Relaxed structures from a DFT study of these cases:
- Pt on Si's site with added H near the interface of SiO2 on Si(001)
- Pt on Si's site near the interface of SiO2 on Si(001)

They can include metastable forms and reference structures, such as a clean host or a free molecule. Learned potentials proposed many of the starting structures, and made any amorphous part.

A periodic cell (H6O86PtSi165, charge -1, net moment 1 μB), relaxed in r2SCAN:
258
Lattice="12.1738 0 0 0 12.1738 0 -0.3008 0.1299 29.8115" pbc="T T T"
O 0.968 8.335 0.001
O 5.975 6.079 0.101
Si 9.36 11.258 0.112
O 3.812 1.4 0.204
Si 2.463 8.957 0.407
Si 2.263 0.932 0.539
O 10.421 10.1 0.479
Si 4.488 5.56 0.643
Si 11.729 7.686 0.636
Si 7.116 10.574 0.63
Si 5.29 1.932 0.697
Si 11.91 3.92 0.731
Si 7.462 6.624 0.677
Si 9.562 3.295 0.895
O 9.877 0.319 1.004
Si 2.322 10.992 1.679
Si 3.52 7.348 1.827
Si 6.114 0.09 1.922
Si 1.119 2.445 1.946
Si 7.206 8.597 1.935
Si 10.909 9.442 1.926
Si 8.416 4.974 2.039
Si 12.103 5.878 1.986
Si 4.825 3.744 2.073
Si 9.663 1.405 2.217
Si 4.171 11.573 3.144
Si 5.327 8.019 3.244
Si 0.515 10.427 3.166
Si 2.92 3.152 3.315
Si 1.766 6.651 3.263
Si 9.041 9.105 3.335
Si 7.805 0.699 3.432
Si 11.585 1.792 3.445
Si 6.646 4.292 3.415
Si 10.249 5.565 3.391
Si 1.124 8.56 4.547
Si 3.545 1.233 4.561
Si 5.993 6.187 4.647
Si 4.746 9.818 4.626
Si 10.879 3.686 4.694
Si 2.365 4.927 4.726
Si 8.439 10.975 4.673
Si 12.124 12.121 4.723
Si 7.206 2.489 4.792
Si 9.652 7.354 4.765
Si 1.779 0.624 6.015
Si 5.33 1.845 6.023
Si 4.201 5.539 6.045
Si 11.521 7.985 6.026
Si 2.929 9.168 5.977
Si 6.584 10.386 6.008
Si 9.068 3.078 6.08
Si 0.52 4.317 6.051
Si 7.799 6.746 6.066
Si 10.259 11.574 6.05
Si 5.979 0.034 7.386
Si 9.672 1.243 7.413
Si 1.142 2.464 7.371
Si 4.775 3.684 7.387
Si 8.434 4.907 7.414
Si -0.075 6.147 7.396
Si 3.564 7.364 7.383
Si 7.186 8.577 7.402
Si 10.874 9.775 7.42
Si 2.357 10.985 7.379
Si 7.817 0.651 8.742
Si 2.954 3.083 8.745
Si 11.498 1.882 8.761
Si 6.606 4.276 8.757
Si 10.268 5.534 8.756
Si 1.751 6.737 8.753
Si 5.382 7.945 8.778
Si 9.019 9.168 8.754
Si 0.529 10.423 8.753
Si 4.167 11.581 8.758
Si -0.071 0.077 10.133
Si 3.559 1.253 10.107
Si 7.236 2.472 10.128
Si 10.92 3.725 10.134
Si 2.374 4.902 10.114
Si 5.99 6.09 10.132
Si 9.598 7.332 10.106
Si 1.111 8.575 10.076
Si 4.763 9.766 10.13
Si 8.42 11.006 10.107
Si 11.429 7.981 11.399
Si 1.747 0.685 11.515
Si 5.394 1.849 11.461
Si 9.075 3.126 11.475
Si 0.582 4.357 11.519
Si 4.177 5.477 11.519
Si 7.81 6.685 11.513
Si 2.927 9.107 11.46
Si 6.593 10.387 11.471
Si 10.245 11.653 11.456
Si 9.687 1.32 12.831
Si 0.051 6.294 12.785
Si 7.132 8.529 12.804
Si 10.801 9.791 12.755
Si 2.304 10.944 12.777
Si 5.989 12.216 12.836
Si 1.217 2.535 12.926
Si 4.817 3.632 12.877
Si 8.499 4.893 12.931
Si 3.42 7.261 12.855
Si 8.961 9.193 14.109
Si 0.468 10.297 14.108
Si 4.137 11.502 14.129
Si 7.833 0.746 14.163
Si 11.513 1.927 14.218
Si 10.448 5.589 14.179
Si 5.293 7.911 14.173
Si 6.617 4.226 14.284
Pt 1.771 6.534 14.323
Si 3.086 3.003 14.363
Si 9.73 7.432 15.445
Si 8.362 11.056 15.431
Si -0.106 12.158 15.418
Si 5.983 6.136 15.512
Si 1.009 8.435 15.479
Si 3.596 1.038 15.63
Si 10.989 3.764 15.622
Si 4.754 9.734 15.553
Si 2.673 4.866 15.748
Si 7.182 2.392 15.757
Si 7.956 6.596 16.645
Si 10.271 11.444 16.724
Si 2.783 9.26 16.774
Si 6.43 10.902 16.771
Si 1.774 12.213 16.817
Si 8.947 3.576 16.87
Si 11.271 8.497 16.895
Si 5.548 1.031 16.993
Si 0.765 4.3 16.958
O 8.335 5.078 17.135
Si 4.46 5.454 17.16
O 10.734 9.982 17.307
O 2.259 10.724 17.301
O 0.436 5.734 17.661
H 10.002 0.177 17.874
H 5.132 4.373 17.948
O 7.816 7.603 17.928
O 3.056 8.324 18.113
O 1.302 0.694 18.237
O 0.977 3.287 18.238
O 6.9 10.155 18.175
O 9.291 3.119 18.414
O 11.377 7.843 18.393
Si 4.166 7.266 18.664
Si 7.019 8.674 18.823
Si 11.739 6.349 18.857
O 10.383 5.5 19.048
O 5.516 8.114 19.012
Si 1.582 2.046 19.061
Si 4.611 1.341 19.191
O 3.195 2.177 19.249
Si 9.698 4.153 19.601
O 4.341 12.015 19.808
O 5.617 2.134 20.195
O 0.447 6.356 20.196
O 3.715 6.725 20.163
O 7.835 8.813 20.215
O 8.406 4.605 20.441
O 0.799 1.926 20.481
O 10.781 3.411 20.514
H 2.143 10.996 20.585
O 6.078 5.725 20.804
Si 3.471 11.387 21.046
O 8 1.475 21.078
H 2.427 7.964 21.135
O 8.713 11.147 21.129
O 10.588 0.867 21.155
Si 11.548 2.184 21.195
Si 4.713 6.359 21.402
Si 6.548 2.031 21.509
Si 7.276 4.917 21.523
Si 8.124 9.697 21.534
Si 9.104 0.443 21.651
Si 0.559 6.942 21.684
O 4.216 10.098 21.688
O 1.753 8.02 21.822
O 6.721 3.517 22.13
O 11.342 7.657 22.076
O 3.348 0.348 22.203
O 5.08 7.697 22.224
O 4.017 5.241 22.34
O 6.732 9.823 22.336
O 9.205 9.037 22.52
O 5.864 1.073 22.637
Si 5.243 9.26 22.595
O 11.785 2.638 22.735
O 0.776 5.662 22.654
O 7.789 5.835 22.761
Si 4.337 1.131 23.204
O 3.898 2.681 23.181
O 9.983 4.575 23.209
Si 10.398 8.241 23.23
O 9.013 0.532 23.27
Si 3.883 4.229 23.592
Si 11.006 3.504 23.857
Si 8.962 5.651 23.859
O 9.742 7.041 24.111
Si 1.077 5.296 24.188
O 11.286 9.157 24.238
O 4.981 9.435 24.197
O 2.463 4.5 24.305
O 11.286 0.231 24.465
Si 9.837 0.933 24.59
O 4.244 0.446 24.678
O 5.048 4.504 24.693
O 10.091 2.52 24.753
O -0.085 4.309 24.752
O 1.133 6.661 25.038
O 1.69 11.994 24.961
O 4.803 7.051 25.132
O 8.388 5.114 25.264
Si 5.432 8.507 25.449
O 7.059 8.493 25.604
Si 0.215 12.161 25.607
Si 11.176 9.383 25.846
Si 3.083 12.276 25.754
O 9.051 0.447 25.893
Si 4.946 5.62 25.862
O 9.583 9.432 26.108
O -0.246 10.757 26.312
Si 1.115 7.377 26.483
O 2.258 8.523 26.499
O 0.311 1.326 26.559
O 11.862 8.139 26.646
Si 8.065 9.266 26.622
O 2.907 1.397 26.723
Si 7.75 5.078 26.74
O 3.307 11.006 26.725
O 3.675 5.26 26.774
O 6.281 5.749 26.753
O 7.444 10.753 26.814
O 4.816 8.974 26.879
O 7.458 3.555 27.18
Si 8.268 12.097 27.182
Si 3.321 9.48 27.253
Si 1.556 1.932 27.452
O 1.751 3.553 27.611
O 1.381 6.212 27.598
O 7.262 1.039 27.757
Si 2.475 5.01 27.817
O 8.732 5.88 27.756
O 8.159 8.473 28.024
Si 7.281 2.521 28.402
O 9.318 11.73 28.356
Si 8.735 7.155 28.794
O 3.017 9.386 28.842
O 1.27 1.213 28.877
H -0.167 4.292 29.132
O 5.887 2.622 29.236
H 6.032 10.487 29.196
O 8.557 2.803 29.346
O 3.158 5.156 29.28
O 10.266 7.431 29.32

A periodic cell (H6O86PtSi165, net moment 2 μB), relaxed in r2SCAN:
258
Lattice="12.1738 0 0 0 12.1738 0 -0.3008 0.1299 29.8115" pbc="T T T"
O 0.975 8.327 0.001
O 5.981 6.07 0.103
Si 9.368 11.249 0.107
O 3.82 1.389 0.21
Si 2.471 8.95 0.404
Si 2.269 0.924 0.536
O 10.426 10.089 0.475
Si 4.493 5.552 0.639
Si 11.736 7.677 0.63
Si 7.124 10.566 0.626
Si 5.298 1.922 0.696
Si 11.917 3.91 0.729
Si 7.47 6.617 0.672
Si 9.569 3.284 0.89
O 9.887 0.305 1.008
Si 2.33 10.983 1.679
Si 3.527 7.34 1.824
Si 6.122 0.079 1.921
Si 1.125 2.435 1.945
Si 7.212 8.589 1.931
Si 10.915 9.432 1.921
Si 8.423 4.965 2.034
Si 12.111 5.869 1.982
Si 4.831 3.736 2.07
Si 9.67 1.395 2.215
Si 4.181 11.562 3.143
Si 5.334 8.01 3.241
Si 0.522 10.417 3.161
Si 2.927 3.142 3.313
Si 1.773 6.641 3.259
Si 9.048 9.095 3.33
Si 7.813 0.69 3.43
Si 11.591 1.782 3.444
Si 6.652 4.283 3.411
Si 10.256 5.555 3.386
Si 1.132 8.55 4.542
Si 3.553 1.221 4.559
Si 6.001 6.179 4.642
Si 4.757 9.806 4.626
Si 10.886 3.677 4.69
Si 2.371 4.918 4.723
Si 8.448 10.965 4.67
Si -0.043 12.11 4.719
Si 7.213 2.48 4.788
Si 9.659 7.345 4.759
Si 1.786 0.61 6.013
Si 5.338 1.833 6.019
Si 0.526 4.306 6.046
Si 4.209 5.528 6.039
Si 11.528 7.974 6.019
Si 2.937 9.158 5.972
Si 6.598 10.374 6.01
Si 10.267 11.562 6.047
Si 9.076 3.069 6.076
Si 7.808 6.737 6.06
Si 9.677 1.232 7.405
Si 1.147 2.452 7.365
Si 4.783 3.674 7.381
Si 8.441 4.9 7.408
Si -0.068 6.137 7.39
Si 3.573 7.354 7.377
Si 7.204 8.564 7.405
Si 10.882 9.76 7.416
Si 2.363 10.97 7.377
Si 5.989 12.197 7.384
Si 7.826 0.641 8.74
Si 2.961 3.069 8.735
Si 6.615 4.264 8.749
Si 1.759 6.726 8.745
Si 11.504 1.864 8.752
Si 10.276 5.525 8.752
Si 5.392 7.938 8.77
Si 9.039 9.154 8.766
Si 0.534 10.406 8.751
Si 4.172 11.573 8.752
Si -0.071 0.057 10.125
Si 3.564 1.243 10.101
Si 7.243 2.464 10.122
Si 10.912 3.705 10.118
Si 2.381 4.891 10.1
Si 6.008 6.086 10.119
Si 9.624 7.312 10.124
Si 1.123 8.557 10.077
Si 4.78 9.761 10.123
Si 8.431 10.997 10.106
Si 11.467 7.955 11.432
Si 1.748 0.662 11.499
Si 5.399 1.842 11.451
Si 9.078 3.114 11.476
Si 0.59 4.303 11.491
Si 4.192 5.462 11.495
Si 7.818 6.679 11.517
Si 2.934 9.12 11.45
Si 6.601 10.389 11.47
Si 10.253 11.636 11.459
Si 9.686 1.306 12.83
Si 0.03 6.186 12.79
Si 3.488 7.272 12.817
Si 7.147 8.534 12.798
Si 10.808 9.772 12.766
Si 2.314 10.943 12.784
Si 5.991 12.218 12.834
Si 1.204 2.498 12.91
Si 4.828 3.632 12.86
Si 8.492 4.883 12.931
Si 8.964 9.19 14.124
Si 0.471 10.311 14.107
Si 4.133 11.537 14.135
Si 7.829 0.748 14.162
Si 11.504 1.914 14.221
Si 10.429 5.562 14.212
Si 5.314 7.941 14.183
Si 3.07 3.021 14.314
Si 6.609 4.226 14.289
Pt 1.761 6.694 14.283
Si 8.356 11.061 15.434
Si -0.115 12.153 15.432
Si 5.979 6.149 15.506
Si 9.725 7.425 15.459
Si 3.589 1.083 15.638
Si 10.952 3.734 15.641
Si 2.565 4.912 15.637
Si 0.989 8.512 15.568
Si 4.75 9.763 15.556
Si 7.166 2.389 15.759
Si 7.946 6.593 16.66
Si 10.252 11.459 16.739
Si 1.766 0.088 16.82
Si 2.799 9.325 16.822
Si 6.428 10.914 16.779
Si 8.913 3.562 16.89
Si 0.71 4.339 16.946
Si 11.223 8.511 16.945
Si 5.54 1.042 17.004
O 8.305 5.068 17.137
Si 4.359 5.535 17.078
O 10.685 9.995 17.339
O 2.294 10.796 17.333
O 0.396 5.783 17.63
H 4.899 4.345 17.806
H 9.987 0.213 17.871
O 7.827 7.614 17.928
O 1.264 0.763 18.215
O 1.048 3.357 18.213
O 3.054 8.388 18.157
O 6.89 10.158 18.176
O 9.258 3.11 18.429
O 11.339 7.858 18.436
Si 4.146 7.292 18.673
Si 7.021 8.679 18.829
Si 11.71 6.353 18.866
O 10.364 5.488 19.018
O 5.522 8.098 18.992
Si 1.588 2.093 19.058
Si 4.613 1.343 19.208
O 3.201 2.183 19.247
Si 9.676 4.153 19.609
O 4.338 12.016 19.808
O 5.626 2.137 20.197
O 0.43 6.33 20.193
O 3.71 6.72 20.155
O 7.833 8.818 20.216
O 8.392 4.621 20.442
O 0.795 1.978 20.466
O 10.772 3.425 20.511
H 2.14 11.004 20.584
O 6.065 5.72 20.803
O 10.594 0.877 21.142
O 8.006 1.481 21.078
H 2.414 7.963 21.117
O 8.717 11.152 21.122
Si 3.468 11.389 21.053
Si 11.543 2.201 21.196
Si 4.704 6.358 21.406
Si 6.554 2.031 21.517
Si 7.264 4.922 21.533
Si 8.126 9.706 21.538
Si 9.112 0.447 21.648
Si 0.547 6.935 21.681
O 4.212 10.099 21.686
O 1.731 8.027 21.793
O 6.721 3.518 22.135
O 11.326 7.644 22.067
O 3.349 0.353 22.202
O 5.073 7.702 22.213
O 4.003 5.245 22.341
O 6.728 9.829 22.329
O 9.206 9.042 22.519
O 5.867 1.068 22.635
Si 5.242 9.263 22.597
O 11.78 2.649 22.733
O 0.781 5.662 22.653
O 7.778 5.842 22.765
Si 4.341 1.132 23.207
O 3.905 2.682 23.173
O 9.973 4.577 23.205
Si 10.395 8.238 23.229
O 9.024 0.532 23.264
Si 3.877 4.227 23.594
Si 10.998 3.511 23.859
Si 8.955 5.654 23.861
O 9.735 7.043 24.111
Si 1.077 5.296 24.19
O 11.292 9.15 24.231
O 4.984 9.433 24.196
O 2.456 4.487 24.305
O 11.294 0.236 24.462
Si 9.843 0.933 24.589
O 4.249 0.446 24.679
O 5.045 4.505 24.689
O 10.087 2.521 24.752
O -0.095 4.318 24.752
O 1.143 6.66 25.037
O 1.697 11.993 24.96
O 4.808 7.05 25.13
O 8.383 5.111 25.263
Si 5.437 8.504 25.45
O 7.064 8.489 25.601
Si 0.22 12.159 25.605
Si 11.182 9.38 25.84
Si 3.088 12.274 25.756
O 9.056 0.44 25.889
Si 4.946 5.619 25.862
O 9.588 9.429 26.099
O -0.243 10.754 26.304
Si 1.119 7.375 26.483
O 2.263 8.52 26.503
O 0.315 1.322 26.561
O 11.866 8.136 26.642
Si 8.072 9.261 26.617
O 2.913 1.395 26.725
Si 7.749 5.072 26.741
O 3.312 11.004 26.726
O 3.674 5.26 26.771
O 6.28 5.744 26.755
O 7.45 10.746 26.815
O 4.822 8.971 26.879
O 7.459 3.549 27.18
Si 8.274 12.09 27.179
Si 3.327 9.478 27.253
Si 1.56 1.929 27.451
O 1.752 3.549 27.613
O 1.382 6.209 27.6
O 7.267 1.031 27.757
Si 2.476 5.008 27.814
O 8.735 5.87 27.756
O 8.169 8.467 28.02
Si 7.286 2.513 28.399
O 9.325 11.726 28.354
Si 8.742 7.148 28.787
O 3.026 9.383 28.843
O 1.276 1.21 28.879
H -0.157 4.281 29.132
O 5.895 2.613 29.239
H 6.035 10.478 29.195
O 8.564 2.793 29.344
O 3.161 5.152 29.279
O 10.272 7.42 29.319

A periodic cell (H6O86PtSi165, charge -1, net moment 3 μB), relaxed in r2SCAN:
258
Lattice="12.1738 0 0 0 12.1738 0 -0.3008 0.1299 29.8115" pbc="T T T"
O 0.974 8.328 0.001
O 5.981 6.069 0.102
Si 9.366 11.251 0.113
O 3.819 1.39 0.208
Si 2.469 8.95 0.408
Si 2.269 0.925 0.543
O 10.428 10.095 0.48
Si 4.492 5.553 0.643
Si 11.735 7.679 0.636
Si 7.122 10.566 0.633
Si 5.297 1.923 0.702
Si 11.917 3.911 0.735
Si 7.467 6.618 0.677
Si 9.569 3.287 0.897
O 9.882 0.314 1.004
Si 2.33 10.983 1.684
Si 3.526 7.341 1.828
Si 6.121 0.081 1.928
Si 7.211 8.589 1.936
Si 10.916 9.434 1.927
Si 1.125 2.435 1.952
Si 8.422 4.968 2.039
Si 12.11 5.87 1.986
Si 4.829 3.737 2.075
Si 9.67 1.396 2.22
Si 5.333 8.01 3.247
Si 0.523 10.418 3.169
Si 4.18 11.562 3.151
Si 2.927 3.142 3.321
Si 1.772 6.642 3.265
Si 9.048 9.093 3.334
Si 7.813 0.69 3.437
Si 6.652 4.286 3.415
Si 10.257 5.556 3.391
Si 11.59 1.782 3.45
Si 3.552 1.221 4.569
Si 5.999 6.18 4.649
Si 1.131 8.55 4.55
Si 4.756 9.806 4.634
Si 10.886 3.678 4.697
Si 2.372 4.918 4.729
Si 8.448 10.961 4.673
Si -0.041 12.111 4.728
Si 7.213 2.484 4.792
Si 9.66 7.345 4.765
Si 1.786 0.61 6.026
Si 5.34 1.839 6.026
Si 4.208 5.531 6.048
Si 11.529 7.972 6.028
Si 2.936 9.158 5.981
Si 6.599 10.372 6.015
Si 9.075 3.072 6.082
Si 0.528 4.307 6.055
Si 7.808 6.737 6.066
Si 10.267 11.555 6.051
Si 9.675 1.226 7.403
Si 1.149 2.456 7.378
Si 4.781 3.678 7.392
Si 8.439 4.902 7.416
Si -0.066 6.136 7.401
Si 3.571 7.356 7.388
Si 7.206 8.563 7.413
Si 10.885 9.757 7.428
Si 2.363 10.967 7.391
Si 5.992 12.2 7.383
Si 7.828 0.64 8.742
Si 11.497 1.854 8.75
Si 2.959 3.084 8.754
Si 6.611 4.273 8.761
Si 10.276 5.522 8.758
Si 1.758 6.727 8.761
Si 5.393 7.941 8.776
Si 9.043 9.146 8.775
Si 0.538 10.391 8.772
Si 4.18 11.58 8.754
Si -0.068 0.054 10.129
Si 3.563 1.248 10.104
Si 7.237 2.461 10.124
Si 10.903 3.69 10.112
Si 2.374 4.902 10.132
Si 5.992 6.091 10.136
Si 9.638 7.309 10.139
Si 1.13 8.547 10.111
Si 4.79 9.772 10.122
Si 8.441 10.998 10.109
Si 1.749 0.662 11.502
Si 5.392 1.852 11.459
Si 9.067 3.109 11.476
Si 0.561 4.29 11.49
Si 4.175 5.508 11.532
Si 7.818 6.679 11.514
Si 11.481 7.914 11.467
Si 2.965 9.127 11.456
Si 6.616 10.394 11.471
Si 10.265 11.624 11.467
Si 9.686 1.3 12.83
Si -0.008 6.116 12.834
Si 7.201 8.549 12.799
Si 10.847 9.763 12.775
Si 2.335 10.95 12.779
Si 5.998 12.224 12.834
Si 1.191 2.494 12.906
Si 4.796 3.643 12.861
Si 8.444 4.869 12.931
Si 3.522 7.34 12.878
Si 9.006 9.196 14.127
Si 0.509 10.308 14.111
Si 4.146 11.541 14.138
Si 7.832 0.749 14.167
Si 11.5 1.908 14.223
Si 10.37 5.526 14.189
Si 5.376 7.975 14.164
Si 3.047 3.023 14.313
Si 6.572 4.228 14.285
Pt 1.756 6.689 14.258
Si 8.371 11.064 15.439
Si -0.096 12.149 15.423
Si 5.977 6.167 15.5
Si 9.739 7.408 15.453
Si 3.594 1.094 15.629
Si 10.94 3.729 15.636
Si 2.517 4.915 15.611
Si 1.052 8.512 15.561
Si 4.768 9.766 15.557
Si 7.158 2.398 15.754
Si 7.95 6.593 16.65
Si 10.277 11.446 16.73
Si 1.781 0.098 16.817
Si 2.811 9.35 16.826
Si 6.437 10.918 16.777
Si 8.91 3.563 16.886
Si 0.706 4.325 16.938
Si 11.265 8.492 16.911
Si 5.543 1.046 16.997
Si 4.327 5.551 17.043
O 8.309 5.07 17.144
O 10.707 9.974 17.308
O 2.344 10.83 17.357
O 0.391 5.77 17.625
H 4.889 4.378 17.786
H 10.025 0.184 17.88
O 7.835 7.615 17.924
O 1.26 0.772 18.21
O 1.022 3.364 18.238
O 3.069 8.421 18.174
O 6.888 10.158 18.182
O 9.251 3.111 18.432
O 11.352 7.856 18.422
Si 4.146 7.296 18.654
Si 7.024 8.674 18.82
Si 11.711 6.352 18.853
O 10.362 5.492 19.031
O 5.531 8.084 19
Si 1.581 2.098 19.057
Si 4.612 1.353 19.197
O 3.194 2.186 19.254
Si 9.674 4.154 19.604
O 4.348 12.028 19.816
O 3.709 6.719 20.143
O 5.619 2.148 20.198
O 0.428 6.329 20.188
O 7.835 8.814 20.214
O 0.793 1.968 20.473
O 10.763 3.42 20.515
O 8.395 4.619 20.452
H 2.144 11.007 20.576
O 6.066 5.721 20.806
Si 3.47 11.394 21.045
O 7.999 1.481 21.082
H 2.409 7.959 21.101
O 8.711 11.152 21.129
O 10.589 0.874 21.15
Si 11.54 2.198 21.192
Si 4.699 6.36 21.392
Si 6.547 2.036 21.513
Si 7.263 4.922 21.534
Si 8.123 9.7 21.532
Si 9.106 0.447 21.65
Si 0.547 6.932 21.671
O 4.213 10.104 21.685
O 1.738 8.015 21.791
O 6.718 3.519 22.141
O 11.332 7.647 22.069
O 3.341 0.35 22.207
O 5.063 7.7 22.212
O 3.999 5.245 22.333
O 6.729 9.819 22.332
O 9.206 9.042 22.518
O 5.86 1.072 22.635
Si 5.238 9.26 22.59
O 11.777 2.646 22.733
O 0.775 5.66 22.651
O 7.775 5.841 22.771
Si 4.334 1.133 23.204
O 3.896 2.683 23.176
O 9.973 4.577 23.209
Si 10.396 8.239 23.226
O 9.018 0.533 23.269
Si 3.876 4.231 23.585
Si 10.998 3.51 23.858
Si 8.954 5.654 23.862
O 9.736 7.043 24.111
Si 1.074 5.297 24.185
O 11.289 9.152 24.232
O 4.98 9.432 24.193
O 2.457 4.495 24.303
O 11.291 0.237 24.465
Si 9.84 0.934 24.59
O 4.245 0.449 24.68
O 5.043 4.508 24.683
O 10.088 2.522 24.754
O -0.093 4.316 24.751
O 1.137 6.662 25.035
O 1.693 11.994 24.962
O 4.803 7.051 25.131
O 8.387 5.112 25.267
Si 5.433 8.506 25.447
O 7.06 8.491 25.601
Si 0.217 12.16 25.608
Si 11.178 9.38 25.84
Si 3.086 12.275 25.755
O 9.057 0.442 25.893
Si 4.944 5.618 25.858
O 9.585 9.428 26.101
O -0.246 10.754 26.306
Si 1.117 7.375 26.482
O 2.261 8.521 26.5
O 0.314 1.321 26.565
O 11.864 8.137 26.642
Si 8.068 9.262 26.619
O 2.91 1.395 26.726
Si 7.749 5.074 26.743
O 3.309 11.004 26.725
O 3.674 5.256 26.769
O 6.279 5.744 26.75
O 7.449 10.749 26.814
O 4.819 8.973 26.876
O 7.457 3.551 27.184
Si 8.274 12.092 27.183
Si 3.324 9.478 27.254
Si 1.559 1.928 27.456
O 1.752 3.549 27.614
O 1.383 6.208 27.595
O 7.269 1.034 27.758
Si 2.477 5.007 27.815
O 8.732 5.875 27.758
O 8.165 8.468 28.021
Si 7.286 2.516 28.405
O 9.322 11.723 28.357
Si 8.739 7.151 28.794
O 3.022 9.383 28.842
O 1.276 1.209 28.882
H -0.159 4.279 29.136
O 5.894 2.613 29.241
H 6.037 10.481 29.199
O 8.565 2.797 29.346
O 3.162 5.154 29.278
O 10.27 7.426 29.32
